{"formula": "Ca4Y2InO4", "sg": "I4/mmm", "xc": "r²SCAN", "volume [Å³ per atom]": 17.7}
{"formula": "Ba7Ca16GeBr48", "sg": "P31m", "xc": "r2SCAN0", "volume [Å³ per atom]": 36.2}
{"formula": "PtSiSb", "sg": "Pbca, No. 61", "xc": "r²SCAN", "density [g/cm³]": 9.78, "energy above competing phases [meV/atom]": -23, "cohesive energy [eV/atom]": 4.80}
{"formula": "Cs2InAlF6 (111) surface", "sg": "Fm-3m, No. 225", "xc": "r2SCAN+rVV10", "surface energy [J/m²]": 0.27}